1. Li2SnV2O6 in Pnma, double counting: following, bands: pbesol, kelvin: 600: PBEsol+DMFT at 600 K share of the density of states projected onto magnetic ions at the poorer gap edge in dynamical mean-field theory (0 if there is no gap or a wide band sets it) 87 %
2. monoclinic Bi2Sn2O5 in No. 4: r2SCAN+rVV10 volume 17 Å³ per atom
3. trigonal Zn3WO5 in No. 143: r2SCAN volume 11 Å³ per atom
4. cubic MnCo2As in No. 225: r2SCAN volume 12 Å³ per atom
5. Ag3Cu4O8 in P-1: r2SCAN mass density 6.32 g/cc, E_coh 3.58 eV atom⁻¹, total DOS at the Fermi energy 0.385 per eV per atom
6. cubic LiBaLaIrO6 in No. 216: r2SCAN enthalpy of formation -2.3 eV atom⁻¹
7. triclinic ordered CaSn0.5Si0.5Te3 in No. 2: r2SCAN mass density 4.60 g/cc, signed distance to the hull of all other phases (positive above) 46 meV/atom, E_coh 3.39 eV atom⁻¹
8. tetragonal MgAlSb in No. 129: r2SCAN+rVV10 mass density 4.32 g/cc, signed distance to the hull of all other phases (positive above) 308 meV/atom, E_coh 2.80 eV atom⁻¹, total DOS at the Fermi energy 0.33 per eV per atom
9. cubic Ba2ZnUO6 in No. 225: r2SCAN mass density 7.56 g/cc, signed distance to the hull of all other phases (positive above) 5 meV/atom, E_coh 5.83 eV atom⁻¹
10. hexagonal CaPd5 in No. 191: r2SCAN enthalpy of formation -0.4 eV atom⁻¹
11. hexagonal CuFeSc2O5 in No. 187: r2SCAN+U, without spin-orbit coupling, over all directions electron band mass 2.82 m₀
12. Mn2VS4 in I4/mmm: r2SCAN+rVV10 maximum on-site magnetic moment 3.96 μB, net magnetization 0.00 T, absolute DOS spin polarization at EF 0.00 %, energetic preference for ferromagnetism over the lowest-lying alternative ordering -23 meV per magnetic atom
13. hexagonal cobalt monotelluride in No. 194: r2SCAN net magnetization 0.0 μB/atom
14. monoclinic NiIrCl5 in No. 12: r2SCAN+U+rVV10 net magnetization 0.0 μB/atom
15. hexagonal Nb3VN4 in No. 194: r2SCAN volume 10 Å³ per atom
16. triclinic NbSiO4 in No. 1: r2SCAN+rVV10 enthalpy of formation -2.9 eV atom⁻¹